Calculations on orthorhombic CdZn4S2Se3 [Imm2] (-1% biaxial strain in the (100) plane) with PBEsol+D3(BJ) yield a calculated smallest direct gap of 1.546 eV.